- CH2C(a) → CHC(a) + H(a) on the Mo(321) facet: harmonic transition-state theory on RPBE//rev-vdW-DF2 log10(kf/s⁻¹) at 200 °C 9.1, log10(kf/s⁻¹) at 300 °C 9.9, log10(kf/s⁻¹) at 400 °C 10.4, log10 of the reverse rate coefficient in s⁻¹ per surface site at 300 °C, for unit coverages of the reacting species 2.3
- the reaction Ru(CH3C(CH)C(CH2)CH3)* → Ru* + CH3C(CH)C(CH2)CH3* on Ru(10-11): harmonic transition-state theory on r2SCAN+rVV10//rev-vdW-DF2 (remark: the same calculation in rev-vdW-DF2 missed its lab check on barriers) log10(kf/s⁻¹) at 200 °C 8.3, log10(kf/s⁻¹) at 300 °C 9.0, log10(kf/s⁻¹) at 400 °C 9.5, log10 of the reverse rate coefficient in s⁻¹ per surface site at 300 °C, for unit coverages of the reacting species 6.2
- CHC(C)OH(a) → CHC(C)O(a) + H(a) on the Rh(211) facet: harmonic transition-state theory on optB88-vdW//rev-vdW-DF2 (remark: the same calculation in rev-vdW-DF2 missed its lab check on barriers) log10(kf/s⁻¹) at 200 °C 6.1, log10(kf/s⁻¹) at 300 °C 7.3, log10(kf/s⁻¹) at 400 °C 8.1, log10 of the reverse rate coefficient in s⁻¹ per surface site at 300 °C, for unit coverages of the reacting species 7.0